Pb2LiCuS2F2 in P-4m2, -2.4% biaxial strain in the (001) plane; PBEsol (remark: doubtful); electron effective mass m*: 0.32 m_0
Rb2CsNbO4 in I-42m; HSE06; electron effective mass m*: 0.53 m_0
Cu2SSe3SiZn in No. 9; PBEsol; electron effective mass m*: 0.11 m_0
C6H20Cl2N2O10 in No. 15, P = 1.5 GPa; rVV10; electron effective mass m*: 1.25 m_0
CH4N2O in P21212, at 1 GPa; HSE06+D3(BJ); electron effective mass m*: 1.01 m_0
Cd3MgSeTe3 in No. 156; HSE06; electron effective mass m*: 0.14 m_0
C2H8ClNOGe in P-1; rev-vdW-DF2; electron effective mass m*: 1.14 m_0
MnN3Sr3 in No. 63; r²SCAN; electron effective mass m*: 0.90 m_0
C10H10Cl2HgN6O2 in No. 2; rVV10 (remark: doubtful); electron effective mass m*: 4.64 m_0
CClN in No. 59, lattice fixed to that of CBrN; LDA; electron effective mass m*: 1.19 m_0
ruthenocene (C10H10Ru), strained +3% in shear between [100] and [001]; LAK; electron effective mass m*: 1.20 m_0
As2Ba3N in No. 189; r²SCAN; electron effective mass m*: 0.28 m_0